Q: What does r2SCAN+rVV10 give for a (10-17)-oriented surface of Bi3SbSe6 (R3m, No. 160)?
A: The surface energy is 0.45 J/m2.

Task: estimate the r2SCAN+D4 result for the (110) surface of Hg2GeTe4 (I-4).
Answer: surface energy 0.39 J/m2

Task: estimate the r2SCAN result for a (10-11)-oriented surface of CuGa3Ta2 (P63/mmc, No. 194).
Answer: surface energy 1.93 J/m2

Task: estimate the r2SCAN result for a (10-1)-oriented surface of N6TiZr5 (C2/m, No. 12).
Answer: surface energy 1.54 J/m2

Task: estimate the r2SCAN result for a (100)-oriented surface of BaCoN2Sr (C2/m, No. 12).
Answer: surface energy 0.48 J/m2

Task: estimate the r2SCAN result for a (110)-oriented surface of Li4Mn5Ni3O16 (P2/m, No. 10).
Answer: surface energy 1.23 J/m2

Task: estimate the r2SCAN result for a (010)-oriented surface of Nb5O17Sr5 (Pnnm, No. 58).
Answer: surface energy 0.48 J/m2

Task: estimate the r2SCAN result for a (111)-oriented surface of Bi2MnO6Sc (C2/c, No. 15).
Answer: surface energy 0.80 J/m2